Simulation summary

When antimony-doped tetragonal ZrO2 (space group P42/nmc) with Sb on 18.8% of its cation sites and compensating vacancies on 4.69% of its O sites (cell and ions relaxed to zero stress, single Zr26Sb6O61 SQS cell) is calculated with r2SCAN (remark: not checked against measurements; the tetragonal cell is distorted, and is tetragonal only on average), the mean high-frequency relative permittivity is 5.25.